Q: What does rev-vdW-DF2//r²SCAN+rVV10 give for the reaction [C8H17S]* + Hf(NMe2)4 → NMe2* + [C8H17S]Hf(NMe2)3 (Hf(NMe2)4 = tetrakis(dimethylamido)hafnium) at a full inhibitor layer of 1-octanethiol (bound by OctSH + OH* → C8H17S* + H2O; 4.2 per nm²) on amorphous HfO2 with 6.7 OH per nm² (1.19 nm² cell) (remark: not checked against measurements; one patch of a glass that a learned potential made)?
A: The energy change of reaction from isolated reactants to adsorbed products is 2.47 eV.

Task: estimate the optB88-vdW//r²SCAN+rVV10 result for the reaction O-H* + Ru(EtCp)2 → O-Ru(EtCp)* + EtCpH (Ru(EtCp)2 = bis(ethylcyclopentadienyl)ruthenium) at a full inhibitor layer of (tert-butyl)(dimethylamino)dimethylsilane (bound by SiMe2(tBu)(NMe2) + H* → SiC6H15* + C2H7N; 2.1 per nm²), less one molecule per cell, on a-SiO$_2$ (4.1 OH/nm²) (1.45 nm² cell) (remark: not checked against measurements; one patch of a glass that a learned potential made; the slab has a lower form).
Answer: energy change of reaction from isolated reactants to adsorbed products 0.64 eV and reaction energy between isolated reactants and isolated products 1.83 eV

Q: What does r²SCAN+rVV10 give for the reaction O-H* + RuCp2 → O-Ru(C5H5)* + CpH (RuCp2 = bis(cyclopentadienyl)ruthenium) on OH/H-terminated Si(100)-(2×1) (one of each per dimer, all OH on the same side of the dimer row) (1.18 nm² cell) (remark: not checked against measurements)?
A: The energy change of reaction from isolated reactants to adsorbed products is 0.45 eV, the reaction energy between isolated reactants and isolated products is 2.19 eV, the ΔE$_{rxn}$ (separated reactants → separated products, surface annealed) is 1.71 eV and the by-product desorption energy is 1.75 eV.

Task: estimate the ωB97M-V//r²SCAN+rVV10 result for the reaction [C6H6N]* + HfCl4 → Cl* + [C6H6N]HfCl3 at a full inhibitor layer of aniline (bound by aniline → C6H6N* + H*; 2.7 per nm²) on bare noncrystalline Al$_2$O$_3$ (1.11 nm² cell) (remark: not checked against measurements; one patch of a glass that a learned potential made).
Answer: reaction energy between isolated reactants and isolated products 0.37 eV